Relaxed structures from a DFT study of I on Sb's site in Al4Sb3As (P-43m)

They can include metastable forms and reference structures, such as a clean host or a free molecule. Learned potentials proposed many of the starting structures, and made any amorphous part.

A periodic cell (Al24As6ISb17, charge +2), relaxed in r2SCAN+rVV10:
48
Lattice="-6.0351 -6.0351 6.0351 -6.0351 6.0351 6.0351 -6.0351 0 -12.0703" pbc="T T T"
Al -7.611 1.288 -7.343
Sb -9.047 -2.988 -6.067
As -5.996 -0.023 -6.026
Sb -9.044 3.049 -6.027
Al -10.477 -4.753 -4.757
Al -7.451 -1.481 -4.585
Al -4.591 1.443 -4.558
Al -10.624 1.452 -4.599
Sb -9.038 -0.001 -3.067
I -12.06 -3.047 -3.032
Sb -15.083 0 -2.999
Sb -3.009 -0.019 -3.031
Sb -12.062 3.014 -3.031
Sb -6.031 3.004 -2.998
Al -13.5 1.454 -1.461
Al -4.574 -1.447 -1.449
Al -7.481 1.433 -1.44
Al -10.615 4.548 -1.447
Al -10.478 -1.305 -1.3
Sb -9.046 -3.068 0.005
As -12.094 0.013 0.017
As -6.03 -0.012 -0.016
Sb -9.043 3.002 -0.003
Al -7.475 -1.449 1.422
Al -4.614 1.448 1.432
Al -7.479 4.586 1.424
Al -13.493 -1.458 1.476
Al -10.596 1.443 1.453
Sb -6.02 -3.028 2.97
Sb -15.081 -0.013 3.049
Sb -9.044 -0.031 3.005
Sb -3.006 -0.014 2.955
Sb -12.041 3.01 3.014
Sb -6.049 3.008 2.995
Al -7.462 -4.588 4.53
Al -4.59 -1.455 4.533
Al -10.614 -1.449 4.588
Al -13.475 1.45 4.577
Al -7.492 1.442 4.559
Al -4.599 4.557 4.556
Sb -9.045 -3.068 6.006
As -12.061 -0.013 6.025
As -5.993 0.01 5.994
Sb -9.049 3.001 6.013
As -6.06 6.01 5.994
Al -7.606 -1.31 7.311
Al -10.609 1.431 7.449
Al -7.472 4.545 7.453

A periodic cell (Al24As6ISb17), relaxed in r2SCAN+rVV10:
48
Lattice="-6.0351 -6.0351 6.0351 -6.0351 6.0351 6.0351 -6.0351 0 -12.0703" pbc="T T T"
Al -7.605 1.282 -7.338
Sb -9.124 -2.908 -5.962
As -5.987 -0.015 -6.017
Sb -9.06 3.007 -6.017
Al -7.477 -1.422 -4.572
Al -10.634 1.442 -4.572
Al -4.604 1.469 -4.552
Al -13.474 4.548 -4.623
I -12.039 -2.985 -3.003
Sb -6.032 -3.011 -3.015
Sb -15.074 0.008 -3.029
Sb -9.058 0.013 -3.003
Sb -3.017 0.003 -3.03
Sb -12.099 2.989 -2.994
Sb -6.093 3.045 -3.046
Al -16.64 -1.443 -1.453
Al -4.576 -1.45 -1.457
Al -10.622 4.552 -1.454
Al -13.625 1.479 -1.362
Al -7.477 1.465 -1.434
Al -10.568 -1.313 -1.307
Sb -9.062 -3.022 0.019
As -12.116 0.041 0.043
As -6.036 -0.013 -0.016
Sb -9.052 3.013 0.015
Al -15.79 0.56 0.56
Al -4.603 1.443 1.421
Al -7.482 -1.44 1.452
Al -13.65 -1.334 1.477
Al -10.611 1.449 1.465
Al -7.476 4.571 1.453
Sb -2.984 -0.007 2.94
Sb -6.013 -3.017 2.997
Sb -9.064 -0.018 3.03
Sb -6.011 2.999 3.001
Sb -15.176 0.097 3.126
Al -4.564 -1.413 4.548
Al -7.463 -4.596 4.551
Al -10.645 -1.475 4.58
Al -13.497 1.46 4.606
Al -7.495 1.46 4.562
Sb -9.04 -3.046 6.013
As -12.072 -0.015 6.038
As -6.011 0.024 6.001
Sb -9.054 3.011 6.024
As -6.088 5.998 5.979
Al -7.559 -1.332 7.362
Al -10.616 1.434 7.453

A periodic cell (Al24As6ISb17, charge +1, atomic moments summing to 0.2 μB), relaxed in r2SCAN+rVV10:
48
Lattice="-6.0351 -6.0351 6.0351 -6.0351 6.0351 6.0351 -6.0351 0 -12.0703" pbc="T T T"
Al -7.623 1.252 -7.318
Sb -9.048 -2.986 -6.059
As -12.017 0.024 -6.085
As -5.99 -0.029 -6.01
Sb -9.034 3.053 -6.028
Al -10.463 -4.786 -4.772
Al -7.458 -1.466 -4.583
Al -4.577 1.447 -4.558
Al -10.607 1.454 -4.604
Sb -9.032 0.008 -3.055
I -12.062 -3.013 -3.03
Sb -15.076 0.009 -3.01
Sb -3.005 -0.027 -3.028
Sb -12.058 3.018 -3.029
Sb -6.027 3.006 -3.007
Al -13.507 1.455 -1.451
Al -4.576 -1.46 -1.448
Al -7.473 1.443 -1.437
Al -10.615 4.557 -1.444
Al -10.498 -1.291 -1.312
Sb -9.052 -3.051 -0.003
As -12.09 0.025 0.021
As -6.024 -0.01 -0.017
Sb -9.042 3.004 -0.001
Al -7.469 -1.455 1.423
Al -4.604 1.456 1.421
Al -7.469 4.575 1.427
Al -13.494 -1.44 1.472
Al -10.593 1.445 1.458
Sb -3.002 -0.012 2.945
Sb -6.013 -3.027 2.978
Sb -9.041 -0.033 3.008
Sb -12.046 3.008 3.014
Sb -6.032 3.006 2.994
Sb -15.07 -0.012 3.059
Al -7.462 -4.587 4.53
Al -4.574 -1.442 4.536
Al -10.61 -1.457 4.59
Al -7.484 1.445 4.556
Al -13.474 1.459 4.588
Al -4.579 4.567 4.551
Sb -9.024 -3.052 6.014
As -12.058 -0.012 6.029
Sb -9.037 3.004 6.013
As -6.05 6.005 5.977
Al -7.573 -1.292 7.318
Al -10.606 1.44 7.447
Al -7.456 4.557 7.45

A periodic cell (Al24As6ISb17, charge +1, atomic moments summing to 0.3 μB), relaxed in r2SCAN+rVV10:
48
Lattice="-6.0351 -6.0351 6.0351 -6.0351 6.0351 6.0351 -6.0351 0 -12.0703" pbc="T T T"
Al -7.582 1.351 -7.368
Sb -9.065 -2.915 -6.033
As -6.003 0.002 -6.032
Sb -9.052 3.06 -6.02
Al -7.463 -1.423 -4.568
Al -10.612 1.448 -4.603
Al -4.584 1.441 -4.563
I -12.018 -3.017 -3.015
Sb -15.092 0.012 -2.981
Sb -9.062 0.007 -3.021
Sb -3.007 -0.016 -3.028
Sb -12.066 2.999 -3.031
Sb -6.037 2.998 -3.013
Al -4.579 -1.449 -1.451
Al -13.55 1.495 -1.419
Al -7.484 1.45 -1.432
Al -10.642 4.547 -1.439
Al -10.564 -1.309 -1.303
Sb -9.066 -3.034 0.007
As -12.136 0.034 0.042
As -6.04 -0.017 -0.019
Sb -9.056 3.009 0.008
Al -16.072 0.815 0.815
Al -7.482 -1.445 1.436
Al -4.605 1.433 1.413
Al -7.476 4.571 1.438
Al -13.544 -1.422 1.513
Al -10.61 1.439 1.457
Sb -6.012 -3.015 2.98
Sb -9.059 -0.029 3.02
Sb -2.991 0.007 2.959
Sb -12.051 3.026 3.005
Sb -6.036 2.977 2.983
Sb -15.099 0.009 3.115
Al -7.475 -4.568 4.533
Al -4.59 -1.412 4.54
Al -10.628 -1.465 4.593
Al -7.499 1.445 4.569
Al -13.478 1.483 4.598
Al -4.618 4.558 4.556
Sb -9.035 -3.044 6.03
As -12.072 -0.013 6.032
As -6.013 0.016 6.012
Sb -9.061 3.002 6.022
As -6.117 5.975 5.957
Al -7.572 -1.325 7.386
Al -10.615 1.425 7.456
Al -7.475 4.54 7.465

A periodic cell (Al24As6ISb17), relaxed in r2SCAN+rVV10 with forces of up to 0.13 eV/Å left:
48
Lattice="-6.0351 -6.0351 6.0351 -6.0351 6.0351 6.0351 -6.0351 0 -12.0703" pbc="T T T"
Al -7.689 1.225 -7.272
Sb -9.142 -2.898 -5.967
As -6.004 -0.016 -6.004
Sb -9.082 3.037 -6.012
Al -7.504 -1.416 -4.559
Al -10.655 1.459 -4.577
Al -4.627 1.484 -4.548
I -12.066 -2.953 -3.012
Sb -6.061 -3.007 -3.004
Sb -9.084 0.03 -3
Sb -3.045 0.018 -3.023
Sb -12.117 2.999 -2.994
Sb -6.116 3.058 -3.043
Al -4.606 -1.435 -1.452
Al -10.643 4.56 -1.452
Al -13.647 1.494 -1.369
Al -7.499 1.477 -1.432
Al -10.607 -1.303 -1.324
As -0.085 -0.023 -0.052
Sb -9.097 -3.006 0.011
As -6.059 0.005 -0.009
As -12.143 0.058 0.038
Sb -9.074 3.02 0.019
Al -15.835 0.584 0.577
Al -7.515 -1.427 1.448
Al -4.627 1.466 1.426
Al -13.668 -1.315 1.482
Al -10.64 1.459 1.467
Al -7.506 4.586 1.458
Sb -3.017 -0.004 2.936
Sb -6.05 -3.004 2.999
Sb -9.088 -0.004 3.031
Sb -6.038 3.019 3.007
Sb -15.202 0.11 3.129
Al -7.497 -4.579 4.559
Al -10.671 -1.458 4.583
Al -4.598 -1.403 4.551
Al -13.526 1.47 4.616
Al -7.521 1.476 4.564
Sb -9.064 -3.02 6.022
As -12.099 -0.001 6.045
As -6.039 0.041 6.001
Sb -9.083 3.025 6.027
Al -7.566 -1.321 7.38
Al -10.647 1.451 7.459
Al -7.464 4.556 7.451
Sb -9.067 0.026 9.04
Al -10.629 -1.42 10.62

A periodic cell (Al48As12ISb35, charge +2), relaxed in r2SCAN+rVV10:
96
Lattice="6.0351 12.0703 6.0351 6.0351 6.0351 -12.0703 -6.0351 12.0703 -6.0351" pbc="T T T"
Sb 3.02 18.088 -15.055
Al 1.437 16.617 -13.521
Al 4.591 25.59 -13.509
As 0.005 12.064 -12.067
Sb 3.025 15.088 -12.063
As 6.03 24.133 -12.074
As 0.03 18.079 -12.043
Sb 3.021 21.086 -12.049
Al 4.442 10.786 -10.79
Al 1.443 13.518 -10.631
Al 7.473 13.56 -10.621
Al -1.459 16.63 -10.606
Al 4.585 16.672 -10.625
Al 1.44 19.551 -10.576
Al 4.594 22.701 -10.611
I 6.038 9.05 -9.054
Sb 6.034 15.113 -9.05
Sb 6.035 21.117 -9.052
Sb 6.037 27.129 -9.054
Sb 3.019 12.089 -9.015
Sb 0.008 15.08 -9.042
Sb 3.022 18.1 -9.04
Sb 0 21.119 -9.024
Sb 3.017 24.134 -9.047
Al 1.421 10.613 -7.491
Al -1.449 13.502 -7.491
Al 4.598 13.56 -7.478
Al 1.448 16.657 -7.475
Al 7.485 16.671 -7.476
Al 4.585 19.559 -7.475
Al 1.452 22.695 -7.469
Al 7.477 22.7 -7.492
Al 4.584 25.577 -7.476
Al 4.445 7.316 -7.32
Al 7.63 10.788 -7.312
Sb -3.015 15.121 -6.053
Sb 9.051 21.086 -6.056
As 0.008 6.038 -6.037
Sb 3.02 9.089 -6.017
As 0.001 12.071 -6.034
As 6.009 12.095 -6.004
Sb 3.016 15.095 -6.025
Sb 9.047 15.087 -6.042
As -0.001 18.101 -6.03
As 6.035 18.108 -6.032
Sb 3.014 21.12 -6.031
Sb 3.017 27.152 -6.036
Al -4.446 13.348 -4.757
Al 1.445 7.475 -4.585
Al -1.448 10.615 -4.603
Al 1.456 13.513 -4.59
Al 7.499 13.538 -4.559
Al -1.42 16.647 -4.578
Al 10.636 16.616 -4.587
Al 4.59 16.665 -4.583
Al 1.451 19.548 -4.585
Al 7.455 19.563 -4.58
Al 4.582 22.692 -4.595
Al 4.598 10.623 -4.54
Sb 9.053 18.089 -3.057
Sb 3.026 6.04 -3.019
Sb 0.009 9.066 -3.025
Sb 3.017 12.081 -3.009
Sb 0.021 15.088 -3.018
Sb 6.034 15.099 -3.014
Sb 3.017 18.104 -3.019
Sb -0.012 21.111 -3.029
Sb 6.015 21.124 -3.016
Sb 3.016 24.135 -3.022
Al 1.437 4.585 -1.488
Al -1.461 7.501 -1.477
Al -1.42 13.527 -1.457
Al 1.457 22.664 -1.473
Al 4.583 7.477 -1.433
Al 1.45 10.63 -1.445
Al 4.593 13.523 -1.443
Al 1.456 16.663 -1.445
Al 7.484 16.654 -1.438
Al 4.584 19.542 -1.447
As 0.027 6.062 -0.026
Sb 3.02 9.061 -0.003
As 0.001 12.074 0
As 6.034 12.069 -0.002
Sb 3.017 15.088 -0.006
Sb 3.018 21.116 -0.005
Al 4.59 10.627 1.446
Al 1.451 13.525 1.444
Al 7.486 13.506 1.439
Al 4.583 16.661 1.432
Al 1.451 19.541 1.437
Sb 3.017 6.05 2.982
Sb 3.01 12.065 3.009
Sb 6.038 15.09 2.988
Sb 3.018 18.101 3.01
Al 4.597 13.518 4.539
As 6.006 12.042 6.004

A periodic cell (Al48As12ISb35), relaxed in r2SCAN+rVV10:
96
Lattice="6.0351 12.0703 6.0351 6.0351 6.0351 -12.0703 -6.0351 12.0703 -6.0351" pbc="T T T"
Sb 3.008 12.082 -15.07
Sb -0.007 15.087 -15.075
Sb 2.919 18.208 -14.965
Al 4.562 13.574 -13.534
Al 1.422 16.657 -13.488
Al 4.583 19.576 -13.491
Al 4.566 25.617 -13.497
Sb 3.023 9.035 -12.06
As 0.003 12.085 -12.062
As 6.018 12.118 -12.073
As 5.996 24.146 -12.056
Sb 2.99 15.096 -12.045
As -0.018 18.102 -12.021
As 6.022 18.127 -12.049
Sb 2.988 21.129 -12.036
Al 4.472 10.762 -10.703
Al 1.414 13.547 -10.597
Al 7.452 13.562 -10.604
Al -1.475 16.65 -10.565
Al 4.557 16.685 -10.62
Al 1.415 19.572 -10.577
Al 7.469 19.571 -10.611
Al 4.558 22.722 -10.592
Al 7.465 25.575 -10.615
Sb 3.02 6.048 -9.069
Sb -0.044 9.08 -9.025
I 6.055 9.088 -9.02
Sb 2.986 12.099 -9.001
Sb 9.026 12.103 -9.048
Sb -0.065 15.051 -8.996
Sb 6.01 15.129 -9.034
Sb 2.994 18.115 -9.034
Sb 9.025 18.118 -9.048
Sb 6.02 21.14 -9.033
Sb 2.995 24.164 -9.019
Al 1.386 10.658 -7.45
Al 4.559 13.573 -7.462
Al 1.403 16.659 -7.487
Al 7.469 16.685 -7.458
Al 4.565 19.571 -7.466
Al 1.427 22.712 -7.451
Al 7.484 22.711 -7.464
Al 4.577 25.608 -7.459
Al -1.603 13.519 -7.371
Al 4.46 7.397 -7.332
Al 7.537 10.767 -7.341
As 11.994 18.074 -6.064
Sb 3.004 3.036 -6.015
As -0.002 6.046 -6.017
Sb 2.98 9.107 -6.001
As -0.036 12.107 -6.004
As 5.973 12.111 -5.988
Sb 2.985 15.122 -6.015
Sb 9.02 15.099 -6.01
As -0.011 18.126 -6.028
As 6.022 18.133 -6.011
Sb 3.004 21.139 -6.018
Sb -3.103 15.204 -5.945
Al -3.756 12.656 -5.447
Al 1.401 7.518 -4.554
Al -1.628 10.759 -4.603
Al 1.424 13.534 -4.577
Al 10.625 16.647 -4.591
Al -1.447 16.691 -4.572
Al 4.567 16.683 -4.572
Al 1.426 19.568 -4.582
Al 7.449 19.591 -4.553
Al 4.572 22.725 -4.593
Al 4.555 10.644 -4.529
Al 7.464 13.544 -4.55
Sb -0.082 9.128 -3.062
Sb -0.006 3.03 -3.013
Sb 2.983 6.066 -3.012
Sb 6.005 9.069 -2.977
Sb 2.981 12.099 -2.986
Sb -0.018 15.11 -3
Sb 6.017 15.121 -2.992
Sb 2.995 18.125 -3.009
Sb -0.012 21.125 -3.014
Sb 2.991 24.152 -3.036
Al 1.395 10.626 -1.451
Al 1.424 4.617 -1.447
Al 4.548 7.489 -1.42
Al 4.562 13.54 -1.427
Al 1.428 16.679 -1.432
Al 7.485 16.683 -1.422
Al 4.565 19.547 -1.421
Al 1.457 22.708 -1.426
Sb 2.982 9.078 0.005
As 5.999 12.082 0.014
Sb 2.998 15.114 0.017
Sb 2.988 21.098 0.014
Al 7.464 13.522 1.444
Al 4.564 10.623 1.466
Al 4.577 16.674 1.463
Al 4.587 13.506 4.572

A periodic cell (Al48As12ISb35, charge +1, atomic moments summing to 0.3 μB), relaxed in r2SCAN+rVV10:
96
Lattice="6.0351 12.0703 6.0351 6.0351 6.0351 -12.0703 -6.0351 12.0703 -6.0351" pbc="T T T"
Sb 3.004 12.091 -15.071
Sb -0.013 15.086 -15.07
Sb 2.992 18.136 -14.992
Al 4.565 13.557 -13.52
Al 1.415 16.652 -13.494
Al 4.593 19.595 -13.494
Al 4.57 25.614 -13.492
Sb 3.014 9.044 -12.055
As -0.006 12.086 -12.053
As 6.032 12.11 -12.06
Sb 3.004 15.108 -12.051
As 6.017 18.132 -12.051
As 6.01 24.157 -12.053
As -0.002 18.116 -12.03
Sb 2.996 21.131 -12.03
Al 4.468 10.766 -10.701
Al 1.435 13.537 -10.614
Al 7.458 13.572 -10.599
Al -1.469 16.658 -10.584
Al 4.563 16.691 -10.61
Al 1.424 19.576 -10.568
Al 7.467 19.576 -10.611
Al 4.574 22.727 -10.59
Al 7.471 25.597 -10.615
Sb 3.015 6.057 -9.062
Sb -0.036 9.081 -9.029
I 6.054 9.097 -9.002
Sb -3.04 12.09 -9.039
Sb 2.993 12.105 -8.992
Sb 9.026 12.104 -9.049
Sb -0.012 15.085 -9.035
Sb 6.013 15.132 -9.03
Sb 3.003 18.125 -9.024
Sb 9.024 18.119 -9.049
Sb 6.024 21.141 -9.031
Sb 2.998 24.16 -9.023
Al 1.388 10.653 -7.454
Al 4.569 13.578 -7.456
Al 1.421 16.671 -7.472
Al 7.469 16.69 -7.457
Al 4.571 19.581 -7.459
Al 1.431 22.715 -7.451
Al 7.475 22.719 -7.464
Al 4.571 25.604 -7.456
Al -1.51 13.552 -7.445
Al 4.466 7.407 -7.336
Al 7.551 10.78 -7.322
As 11.968 18.056 -6.088
Sb 3.004 3.038 -6.016
As -0.009 6.057 -6.017
Sb -3.038 9.069 -6.016
Sb 2.99 9.116 -5.999
As -0.044 12.104 -6.003
As 5.98 12.118 -5.979
Sb 2.991 15.121 -6.008
Sb 9.02 15.101 -6.015
Sb -3.043 15.187 -6.01
As -0.015 18.121 -6.021
As 6.02 18.132 -6.011
Sb 3.003 21.145 -6.012
Al -3.998 12.869 -5.24
Al 1.43 7.498 -4.567
Al -1.509 10.666 -4.555
Al 1.428 13.534 -4.573
Al 10.606 16.637 -4.569
Al -1.44 16.686 -4.552
Al 4.571 16.686 -4.564
Al 1.434 19.563 -4.581
Al 7.446 19.587 -4.557
Al 4.567 22.724 -4.575
Al 4.566 10.647 -4.522
Al 7.47 13.551 -4.542
Sb -0.011 3.037 -3.021
Sb 3.001 6.059 -3.004
Sb -0.015 9.079 -3.019
Sb 6.012 9.071 -2.975
Sb 2.99 12.104 -2.983
Sb -0.001 15.114 -2.995
Sb 6.023 15.126 -2.99
Sb 3.002 18.131 -3
Sb -0.019 21.116 -3.02
Al 1.416 4.615 -1.458
Al 4.559 7.495 -1.417
Al 1.419 10.641 -1.431
Al 4.573 13.548 -1.423
Al 1.439 16.688 -1.426
Al 7.478 16.688 -1.418
Al 4.566 19.569 -1.421
Al 1.433 22.691 -1.447
Sb 2.997 9.081 0.014
As 6.011 12.089 0.017
Sb 3 15.114 0.019
Al 4.574 10.636 1.467
Al 7.47 13.527 1.454
Al 4.571 16.682 1.459
Al 4.567 13.535 4.558

A periodic cell (Al24As6ISb17, charge +2), relaxed in HSE06:
48
Lattice="-6.0351 -6.0351 6.0351 -6.0351 6.0351 6.0351 -6.0351 0 -12.0703" pbc="T T T"
Al -7.615 1.291 -7.346
Sb -9.047 -2.987 -6.067
As -5.996 -0.023 -6.026
Sb -9.044 3.049 -6.028
Al -10.473 -4.751 -4.754
Al -7.454 -1.484 -4.581
Al -4.588 1.446 -4.555
Al -10.62 1.455 -4.596
Sb -9.038 -0.001 -3.067
I -12.06 -3.047 -3.032
Sb -15.083 0.001 -2.999
Sb -3.008 -0.018 -3.031
Sb -12.062 3.014 -3.031
Sb -6.031 3.004 -2.998
Al -4.57 -1.45 -1.453
Al -13.503 1.456 -1.465
Al -10.611 4.545 -1.451
Al -7.484 1.435 -1.443
Al -10.474 -1.308 -1.304
Sb -9.046 -3.068 0.004
As -12.094 0.013 0.017
As -6.03 -0.012 -0.016
Sb -9.043 3.003 -0.004
Al -7.478 -1.452 1.426
Al -4.611 1.451 1.436
Al -7.482 4.583 1.428
Al -13.497 -1.461 1.479
Al -10.593 1.445 1.457
Sb -6.02 -3.028 2.97
Sb -15.081 -0.013 3.049
Sb -9.044 -0.031 3.005
Sb -3.006 -0.013 2.955
Sb -12.04 3.01 3.014
Sb -6.049 3.008 2.995
Al -7.466 -4.585 4.527
Al -4.587 -1.459 4.53
Al -10.61 -1.452 4.584
Al -7.495 1.444 4.555
Al -13.479 1.452 4.573
Al -4.595 4.554 4.552
Sb -9.045 -3.067 6.005
As -12.061 -0.013 6.025
As -5.993 0.01 5.994
Sb -9.049 3.002 6.013
As -6.06 6.01 5.994
Al -7.61 -1.313 7.315
Al -10.606 1.434 7.452
Al -7.475 4.542 7.457

A periodic cell (Al24As6ISb17, charge +1, net moment 1 μB), relaxed in HSE06:
48
Lattice="-6.0351 -6.0351 6.0351 -6.0351 6.0351 6.0351 -6.0351 0 -12.0703" pbc="T T T"
Al -7.593 1.339 -7.363
Sb -9.057 -2.931 -6.043
As -6.009 -0.007 -6.025
Sb -9.052 3.047 -6.02
Al -7.473 -1.44 -4.562
Al -4.583 1.447 -4.563
Al -10.615 1.453 -4.594
I -12.053 -2.981 -2.987
Sb -15.09 0.013 -2.992
Sb -9.061 0.01 -3.021
Sb -3.009 -0.007 -3.03
Sb -12.065 3.005 -3.028
Sb -6.036 2.999 -3.012
Al -4.572 -1.45 -1.456
Al -13.548 1.489 -1.43
Al -7.487 1.453 -1.436
Al -10.632 4.55 -1.446
Al -10.547 -1.307 -1.301
Sb -9.059 -3.031 0.01
As -12.124 0.034 0.041
As -6.035 -0.014 -0.018
Sb -9.056 3.01 0.009
Al -16.059 0.807 0.806
Al -7.484 -1.443 1.442
Al -4.6 1.439 1.421
Al -7.482 4.572 1.444
Al -13.544 -1.431 1.506
Al -10.608 1.448 1.466
Sb -6.019 -3.015 2.986
Sb -9.058 -0.021 3.02
Sb -2.997 0.003 2.966
Sb -12.056 3.024 3.016
Sb -6.032 2.985 2.986
Sb -15.094 0.001 3.099
Al -7.477 -4.574 4.534
Al -4.586 -1.428 4.542
Al -10.626 -1.461 4.585
Al -13.492 1.472 4.591
Al -7.5 1.453 4.561
Al -4.601 4.556 4.553
Sb -9.04 -3.043 6.021
As -12.072 -0.01 6.034
As -6.013 0.017 6.009
Sb -9.059 3.003 6.022
As -6.109 5.967 5.955
Al -7.586 -1.322 7.373
Al -10.614 1.433 7.462
Al -7.479 4.54 7.469

A periodic cell (Al24As6ISb17), relaxed in HSE06:
48
Lattice="-6.0351 -6.0351 6.0351 -6.0351 6.0351 6.0351 -6.0351 0 -12.0703" pbc="T T T"
Al -7.613 1.285 -7.336
Sb -9.112 -2.909 -5.968
As -5.983 -0.01 -6.021
Sb -9.062 3.015 -6.013
Al -7.477 -1.42 -4.575
Al -10.633 1.447 -4.573
Al -13.475 4.539 -4.623
Al -4.603 1.472 -4.546
I -12.052 -2.97 -2.981
Sb -6.036 -3.01 -3.019
Sb -15.08 0.014 -3.019
Sb -9.059 0.014 -3.007
Sb -3.02 -0.002 -3.031
Sb -12.094 2.987 -2.997
Sb -6.091 3.043 -3.042
Al -16.64 -1.45 -1.456
Al -4.579 -1.452 -1.458
Al -10.619 4.545 -1.455
Al -13.624 1.48 -1.365
Al -7.48 1.468 -1.435
Al -10.556 -1.306 -1.299
Sb -9.061 -3.03 0.015
As -12.118 0.044 0.044
As -6.037 -0.009 -0.013
Sb -9.051 3.01 0.02
Al -15.79 0.565 0.566
Al -7.486 -1.445 1.45
Al -4.601 1.45 1.423
Al -13.647 -1.34 1.477
Al -10.609 1.451 1.468
Al -7.477 4.569 1.453
Sb -2.984 -0.008 2.933
Sb -6.012 -3.012 2.999
Sb -9.058 -0.017 3.028
Sb -6.019 2.997 2.999
Sb -15.167 0.083 3.125
Al -7.463 -4.6 4.543
Al -4.556 -1.416 4.549
Al -10.642 -1.474 4.574
Al -13.497 1.458 4.6
Al -7.496 1.463 4.565
Sb -9.039 -3.049 6.005
As -12.069 -0.013 6.038
As -6.012 0.018 6.004
Sb -9.059 3.012 6.023
As -6.087 5.991 5.975
Al -7.574 -1.33 7.362
Al -10.615 1.439 7.457

A periodic cell (Al24As6ISb17, charge +2), relaxed in DD-RSH-CAM:
48
Lattice="-6.0351 -6.0351 6.0351 -6.0351 6.0351 6.0351 -6.0351 0 -12.0703" pbc="T T T"
Al -7.614 1.29 -7.345
Sb -9.047 -2.987 -6.067
As -5.996 -0.023 -6.026
Sb -9.044 3.049 -6.028
Al -10.474 -4.752 -4.755
Al -7.454 -1.483 -4.582
Al -4.589 1.445 -4.556
Al -10.621 1.454 -4.596
Sb -9.038 -0.001 -3.067
I -12.06 -3.047 -3.032
Sb -15.083 0.001 -2.999
Sb -3.009 -0.018 -3.031
Sb -12.062 3.014 -3.031
Sb -6.031 3.004 -2.998
Al -4.571 -1.449 -1.452
Al -13.502 1.456 -1.464
Al -10.612 4.546 -1.45
Al -7.483 1.435 -1.443
Al -10.475 -1.307 -1.303
Sb -9.046 -3.068 0.004
As -12.094 0.013 0.017
As -6.03 -0.012 -0.016
Sb -9.043 3.003 -0.004
Al -7.478 -1.452 1.425
Al -4.612 1.45 1.435
Al -7.481 4.584 1.427
Al -13.496 -1.46 1.478
Al -10.594 1.445 1.456
Sb -6.02 -3.028 2.97
Sb -15.081 -0.013 3.049
Sb -9.044 -0.031 3.005
Sb -3.006 -0.013 2.955
Sb -12.04 3.01 3.014
Sb -6.049 3.008 2.995
Al -7.465 -4.586 4.528
Al -4.587 -1.458 4.53
Al -10.611 -1.451 4.585
Al -7.494 1.444 4.556
Al -13.478 1.452 4.574
Al -4.596 4.554 4.553
Sb -9.045 -3.067 6.005
As -12.061 -0.013 6.025
As -5.993 0.01 5.994
Sb -9.049 3.001 6.013
As -6.06 6.01 5.994
Al -7.609 -1.313 7.314
Al -10.606 1.433 7.452
Al -7.475 4.543 7.456

A periodic cell (Al24As6ISb17, charge +1, net moment 1 μB), relaxed in DD-RSH-CAM:
48
Lattice="-6.0351 -6.0351 6.0351 -6.0351 6.0351 6.0351 -6.0351 0 -12.0703" pbc="T T T"
Al -7.588 1.345 -7.368
Sb -9.06 -2.928 -6.04
As -6.009 -0.004 -6.027
Sb -9.05 3.05 -6.021
Al -7.471 -1.437 -4.563
Al -4.583 1.446 -4.563
Al -10.614 1.452 -4.596
I -12.044 -2.989 -2.994
Sb -15.089 0.013 -2.989
Sb -9.062 0.008 -3.022
Sb -3.008 -0.008 -3.029
Sb -12.064 3.004 -3.03
Sb -6.036 2.998 -3.012
Al -4.573 -1.449 -1.455
Al -13.548 1.491 -1.428
Al -7.488 1.452 -1.436
Al -10.635 4.55 -1.445
Al -10.554 -1.311 -1.306
Sb -9.062 -3.031 0.008
As -12.127 0.033 0.04
As -6.036 -0.014 -0.018
Sb -9.057 3.01 0.009
Al -16.067 0.813 0.813
Al -7.485 -1.443 1.44
Al -4.6 1.438 1.42
Al -7.48 4.572 1.443
Al -13.544 -1.429 1.509
Al -10.609 1.445 1.463
Sb -6.018 -3.015 2.984
Sb -9.058 -0.022 3.02
Sb -2.995 0.005 2.966
Sb -12.054 3.024 3.014
Sb -6.033 2.983 2.985
Sb -15.096 0.004 3.102
Al -7.476 -4.573 4.534
Al -4.588 -1.425 4.542
Al -10.626 -1.462 4.587
Al -13.489 1.474 4.592
Al -7.499 1.451 4.563
Al -4.604 4.556 4.554
Sb -9.038 -3.043 6.024
As -12.072 -0.01 6.033
As -6.013 0.015 6.011
Sb -9.059 3.002 6.022
As -6.111 5.968 5.956
Al -7.58 -1.326 7.379
Al -10.614 1.431 7.461
Al -7.478 4.541 7.469

A periodic cell (Al24As6ISb17), relaxed in DD-RSH-CAM:
48
Lattice="-6.0351 -6.0351 6.0351 -6.0351 6.0351 6.0351 -6.0351 0 -12.0703" pbc="T T T"
Al -7.609 1.291 -7.34
Sb -9.117 -2.908 -5.962
As -5.982 -0.008 -6.023
Sb -9.06 3.02 -6.013
Al -7.475 -1.418 -4.576
Al -10.632 1.447 -4.575
Al -13.474 4.54 -4.623
Al -4.603 1.471 -4.547
I -12.044 -2.978 -2.987
Sb -6.035 -3.01 -3.021
Sb -15.079 0.014 -3.015
Sb -9.06 0.012 -3.008
Sb -3.019 -0.002 -3.031
Sb -12.093 2.987 -2.999
Sb -6.091 3.041 -3.042
Al -16.645 -1.451 -1.457
Al -4.58 -1.451 -1.457
Al -10.62 4.546 -1.454
Al -13.623 1.486 -1.364
Al -7.48 1.466 -1.435
Al -10.564 -1.309 -1.303
Sb -9.064 -3.031 0.012
As -12.124 0.043 0.043
As -6.038 -0.01 -0.014
Sb -9.051 3.01 0.02
Al -15.791 0.564 0.565
Al -7.486 -1.445 1.448
Al -4.601 1.449 1.421
Al -13.646 -1.339 1.484
Al -10.612 1.448 1.466
Al -7.476 4.569 1.452
Sb -2.982 -0.006 2.933
Sb -6.011 -3.012 2.998
Sb -9.058 -0.018 3.028
Sb -6.02 2.994 2.998
Sb -15.173 0.091 3.125
Al -7.462 -4.599 4.544
Al -4.556 -1.414 4.548
Al -10.642 -1.475 4.575
Al -13.495 1.459 4.601
Al -7.495 1.46 4.567
Sb -9.036 -3.049 6.007
As -12.068 -0.013 6.038
As -6.012 0.016 6.006
Sb -9.059 3.012 6.023
As -6.087 5.993 5.976
Al -7.568 -1.334 7.369
Al -10.615 1.437 7.457
